- MnFe3 in P-6m2: DFT (LDA) density 9.568 g/cm^3, average nearest-neighbor distance 2.363 Å, a 2.415 Å, length of lattice vector c 7.646 Å, shortest interatomic distance involving Fe 2.360 Å
- Ni₆CoMn in #123, +0.8% biaxial strain in the (001) plane: DFT-PBEsol D(E) averaged from about 0.2 eV below to about 0.2 eV above EF 1.192 states/eV per atom, electron spin polarization in an energy window around EF -61.39 %, maximum spin magnetic moment on a single atom 3.245 μB, strain energy per atom 1.081 meV atom⁻¹, average in-plane stress (tensile positive) 2.057 GPa
- Zr₂CaSrO₆ in #121, +1% uniaxial strain along [001]: DFT-PBEsol strain energy per atom 1.257 meV atom⁻¹, tension-positive uniaxial stress 3.144 GPa
- W₄Se₇S in #8, -3% biaxial strain in the (001) plane: PBE0@PBE computed minimum direct energy gap 2.261 eV
- AuCuSn2 in P-6m2, +1.6% biaxial strain in the (0001) plane: MACE-MPA-0 (machine-learned potential) volume 22 A^3/atom
- rock-salt YSb in #225: SevenNet-l3i5 (machine-learned potential) bulk modulus B0 61 GPa; vs experiment: bulk modulus 58 GPa
- MoWO₆ in #99, at 6 GPa: DFT-r2SCAN computed minimum direct energy gap 0.404 eV
- Ti2GaSi in P63/mmc: PET-OMAD-S (machine-learned potential) formation energy from the elements -0.3 eV/atom
- scacchite (MnCl2) in R-3m: DFT (LDA) (remark: not the ground state) computed E_gap 1.1 eV
- NbTi₄N₅ in #12, +2.25% biaxial strain in the (100) plane, other dimensions held: DFT-PBE average nearest-neighbor distance 2.140 Å, minimum distance from Nb to its nearest neighbors 2.190 Å, first-shell Nb bond distance (max.) 2.222 Å
- Al₈Te₄Se₃S in #156, -3.6% biaxial strain in the (0001) plane: r2SCAN+D3(BJ) (remark: doubtful) average electron effective mass 0.61 m0
- GaInNAs in #160: WC formation energy from the elements -0.2 eV/atom
- Cd₂AsBr in #160: PET-OMat-S (machine-learned potential) min. optical phonon freq. at Γ (imag. as negative) 32.36 cm^-1
- NiBrI, two-dimensional crystal: PBE+U maximum spin magnetic moment on a single atom 1.713 μB
- Cs2AuGaCl6 in Fm-3m: PW91 volume 28 A^3/atom
- Cr₂CaSrF₁₀ in #139: PBE+U a 7.902 Å, length of lattice vector c 10.96 Å
- rock-salt InP in #225: PBE+D3(BJ) bulk modulus B0 84 GPa; vs experiment: bulk modulus 130 GPa (NaCl, high-pressure phase, extrapolated to zero pressure, ADXD)
- In₄Sb₃P in #215: DFT (LDA) (remark: doubtful) VRH shear modulus G 19.09 GPa, isotropic Young's modulus in the Voigt–Reuss–Hill (VRH) scheme 51.07 GPa, stiffness matrix element C11 71.04 GPa, stiffness matrix element C12 42.95 GPa, stiffness matrix element C44 23.46 GPa, ν (Hill average) 0.337
- PSeS in C2/m: PBE+D3(BJ) (remark: doubtful) average electron effective mass 0.32 m0
- SnGeS₂ in #123: DFT-PBE min. optical phonon freq. at Γ (imag. as negative) -167.1 cm^-1
- B2 IrLu, -0.5% biaxial strain in the (001) plane: DFT-PBEsol strain energy per atom 0.841 meV atom⁻¹, average in-plane stress (tensile positive) -1.212 GPa
- TiSiN₂O in #9: DFT (LDA) (remark: doubtful) mh* (harmonic average over directions) 1.986 m0
- wurtzite HgS: DFT-PBE min. optical phonon freq. at Γ (imag. as negative) 24.55 cm^-1
- AgGdS₂ in #160, -1.2% biaxial strain in the (0001) plane: DFT-PBE strain perpendicular to the (0001) plane 1.836 %